Simulation summary

Compound  Space group  Theory  Result
ZrTaSi4  F222  r2SCAN  calculated band gap 0.0 eV
Y3LiS3Se2  P-62m  MACE-MPA-0 (machine-learned potential)  volume 36 Å³ per atom